Crystal, Symmetry, System, Functional, Remark, Result
Ga-Zn-O in the amorphous phase (Ga:Zn at. ratio 1:5), -, "Zn atom (bonded to 4 O; 3.69 Å from the defect) at an O vacancy (charge +2; the missing O was bonded to 4 Zn; nearest metals Zn at 2.1 Å, Zn at 2.6 Å, Zn at 2.7 Å, Zn at 2.8 Å and Zn at 3.4 Å)", r2SCAN, such values missed their lab check; a learned potential made the glass, QCC C_Q for Zn-67 -18.8 MHz; asymmetry ηQ of the quadrupole coupling tensor 0.82
tetragonal rutile SnO2, -, "N_{O}-N_{O} pair, charge -1, spin 1/2, about Cs symmetry, nucleus: Sn with 6 O at 2.04 to 2.07 Å, 4.7 Å from the atom with the most spin", PBEsol on HSE06 geometries, -, N↑ − N↓ in the atom's Voronoi cell -0.001 electrons
ferroelectric orthorhombic HfO2, -, "V_{O}-Mg_{Hf} pair, charge +1, spin 1/2, on the O site with 3 Hf at a mean 2.10 Å, about C1 symmetry, nucleus: O with 2 Hf at 2.14 to 2.24 Å and 1 Mg at 2.24 Å, with the most spin", HSE06, this charge is never the stable one; the electron may be partly the host's own, spin-up minus spin-down p occupation in the atom's PAW sphere 0.672 electrons
Rh(EtCp)(chd) adsorbed on Rh(111) precovered with 7.6 CO per nm², -, "1.57 nm² cell, chd: 1,3-cyclohexadiene", rev-vdW-DF2, this method missed its lab check on clean surfaces, Ead (negative = bound) -2.11 eV; adsorption energy relative to that on the clean surface (positive = destabilized) -0.61 eV
dissociation of adsorbed MoBr2 into MoBr* and Br* on Si-terminated Mo5Si3(110), -, -, RPBE//rev-vdW-DF2, -, activation energy from the adsorbed reactant 1.13 eV
reaction Ir(EtCp)(chd)* → Ir(cyclo[C(CHCH3)CHCHCHCH])(chd)* + H* on Ir(211) precovered with 5.5 H per nm², -, "1.82 nm² cell, chd: 1,3-cyclohexadiene", harmonic transition-state theory on optB88-vdW//rev-vdW-DF2, "the same calculation in rev-vdW-DF2 missed its lab check on clean surfaces' barriers; may be too fast, as any rise to the separated fragments isn't counted", "log10 of the reactive sticking probability at 300 °C, assuming no blocking by the layer 0.0"
m-ZrO2, -, "Nb_{Zr}-F_{O} pair, charge +1, spin 1/2, on the O site with 3 Zr at a mean 2.09 Å, about C1 symmetry, nucleus: Zr with 7 O at 2.05 to 2.29 Å, 3.37 Å from the atom with the most spin", HSE06, hardly checked against measurements for such a metal; the isotropic part lacks core polarization, anisotropic component (A∥ − A_iso)/2 of the ⁹¹Zr hyperfine tensor -0.62 MHz
tetragonal SnO, -, "H_{i}-V_{Sn} pair, charge -1, C1 but nearly Cs symmetry, local vibrational mode: the highest of 3, mainly a stretch of O-H", r2SCAN, -, fraction of the mode's kinetic energy localized on the defect's H atom 0.94; fraction of the mode's kinetic energy on one O atom 0.97 Å from the defect H atom 0.06; angle of the mode eigenvector to the crystallographic c axis at the defect's hydrogen atom 62 deg
Si2Cl6* → SiCl2SiCl3* + Cl* on Si-terminated NbSi2(10-12) with 7.8 Cl nm⁻² preadsorbed, -, 1.53 nm² of surface per periodic cell, r²SCAN+rVV10//rev-vdW-DF2, "the same calculation in rev-vdW-DF2 missed its lab check on clean surfaces' barriers; the surface itself rearranges; counts from the reactant's rearranged layer; only an estimate, as no saddle converged; it binds differently on the clean surface", "change in transition-state energy from the clean surface, with both energies relative to the gas 2.24 eV"
Ta2AlC, "P63/mmc, no. 194", point defect In_{i}, optB86b-vdW on r²SCAN geometries, not checked against measurements; it pushes an atom of Al off its site, heat of solution of In from bulk indium 2.78 eV
RuTi, "Pm-3m, no. 221", point defect Ga_{Ru}, PBEsol on r²SCAN geometries, not checked against measurements, "Ga impurity formation energy, referenced to bulk Ga and bulk Ru 0.89 eV"
Ta2N, "P-3m1, no. 164", "free-standing [2-1-10] NW (diameter 1.15 nm), wire stoichiometry Ta16N8, 24 atoms in the 1D unit cell", PBEsol on rescaled r²SCAN geometries, not checked against measurements, energy ΔE above the bulk crystalline phase (T = 0 K) 0.935 eV atom⁻¹; (E − E_bulk)/A at 0 K (A the nominal surface area) 3.26 J m-2
ZnO, -, "N_{O}-Ag_{Zn} pair, charge 0, spin 1, about C1 symmetry, nucleus: Zn with 3 O at 1.95 to 1.98 Å and 1 N at 1.98 Å, 1.98 Å from the atom with the most spin", PBEsol on HSE06 geometries, the ground state is unsure, N↑ − N↓ in the atom's Voronoi cell 0.040 electrons
alpha-Al2O3, "R-3c, no. 167", "La_{Al}-C_{O} pair, charge +1, spin 1/2, about C1 symmetry, nucleus: O with 4 Al at 1.83 to 1.97 Å, 2.6 Å from the atom with the most spin", HSE06, this charge is never the stable one, spin-up minus spin-down p occupation in the atom's PAW sphere 0.032 electrons
Ni(111)/wz-Al0.75Y0.25N(0001)/Ni(111) heterostructure under short-circuit conditions, -, "8 cation monolayers, alloy ordered with zigzag chains of the minor cation, misfit taken up by straining the fcc Ni, atomically abrupt interfaces, no domain walls, numbering starts at the interface with negative polarization charge", r²SCAN+rVV10, not checked against measurements, Fermi-level density of states of cation layer 7 0.0082 per eV per cation; Fermi-level density of states of cation layer 8 0.029 per eV per cation
"unsaturated bond on a Si atom bonded to three C atoms, close to the interface of Al2O3 on 4H-SiC(0001)", -, "0.8 Å into the 4H-SiC from interface 1, the Si face, (0001), of 4H-SiC against Al2O3, total charge 0, reaction: Si• + HCl → Si-Cl + H", LC-ωPBE, "one path at one site in one model; the start was held apart, and is no minimum; not checked against measurements", relative energy of the initial state (zero: separated neutral dangling bond and HCl gas molecule) 1.18 eV
NH2 adsorbed on a free monolayer of MoSe2, -, "coverage 0.66 per nm², intact", RPBE-D3//r²SCAN+rVV10, not checked against measurements, "energy of adsorption, negative when adsorption is favorable -0.24 eV"
the reaction Ni(tmeda)Cl2* → Ni(CH3N(CH3)CH2CHN(CH3)CH3)Cl2* + H* on Al/Ni-terminated NiAl(110) precovered with 3.0 CH3CH(CH2)CH3 per nm², -, "1.64 nm² cell, tmeda: tetramethylethylenediamine", RPBE//rev-vdW-DF2, "the layer rearranges into a higher form than its reference, and a lower one may exist; may be bound too weakly, as this method favours another spin; the reactant is unbound in this method, so this means little", activation energy from the adsorbed reactant 3.67 eV
"AbC CaB-stacked SnSSe on HfSe2, with SnSSe ordered S-Sn-Se from the bottom", -, "atomic planes listed from the bottom, A/B/C for anions, layers strained to share one in-plane unit cell", r²SCAN+rVV10, not checked against measurements, relative energy with respect to AbC AbC stacking 83.49 meV per unit cell; van der Waals gap (distance between facing atomic planes) 3.749 angstrom; electrostatic potential difference (vacuum above minus vacuum below) 374.5 mV
gaseous SiHClI2, -, name: chlorodiiodosilane, G0W0@ωB97X-D3(BJ)//ωB97X-D3(BJ), -, "BE of occupied level 7 (levels counted from the highest, degeneracies grouped) 14.4 eV; BE of occupied level 8 (levels counted from the highest, degeneracies grouped) 17.6 eV"
4H-SiC, "P63mc, no. 186", "V_{Si}-Cl_{C} pair, hexagonal C site plus cubic (k) Si site, M(q = 0) = 1 μ_B, M(q = -1) = 0 μ_B", HISS, this method missed its lab check, charge-state transition level (0/1−) referenced to the VBM 2.30 eV; charge-state transition level (0/1−) under the CBM 1.38 eV
MgO, "Fm-3m, no. 225", "Mg recoil, [-1 0.09 0.76] knock-on in a 184-atom cell at 0 K, 6-fold coordinated by O, launched 37° from the vector to a bonded neighbour, initial line of flight passing 0.5 Å from the Mg atom 2.9 Å ahead", r²SCAN molecular dynamics, -, peak kinetic energy of the most energetic secondary recoil for a primary recoil of 42.8 eV 20.5 eV; peak kinetic energy of the most energetic secondary recoil for a primary recoil of 51.4 eV 27.1 eV; peak kinetic energy of the most energetic secondary recoil for a primary recoil of 61.6 eV 35.3 eV; peak kinetic energy of the most energetic secondary recoil for a primary recoil of 67.5 eV 39.8 eV; peak kinetic energy of the most energetic secondary recoil for a primary recoil of 74 eV 44.9 eV
dissociation of adsorbed SiClCH2CHCH2 into adsorbed SiCH2CHCH2 and Cl on Ni/Si-terminated NiSi(010) (b < a < c setting), -, -, RPBE//rev-vdW-DF2, -, activation energy from the adsorbed reactant 0.42 eV
amorphous In-Ga oxide (In:Ga = 1:2), -, "Ga atom (bonded to 4 O; 2.92 Å from the defect) at interstitial H (charge -1; as a hydroxyl; nearest metals Ga at 2.3 Å, Ga at 2.5 Å, In at 2.5 Å, Ga at 2.9 Å and In at 3.0 Å)", HSE06 on r²SCAN geometries, "such values missed their lab check; a learned potential made the glass; metals trap two of the electrons, and in HSE06 such forms are almost never as stable as charge +1; includes a lasting rearrangement of the glass", C_Q(⁷¹Ga) -14.4 MHz